Computed values

GeSc2SeTe3 (Imm2) by DFT (PBE) → volume per atom 27.9 Å3/atom
ZrSnS4 (P2/m), sheet, 1 layer by rev-vdW-DF2 → heat of formation -0.97 eV per atom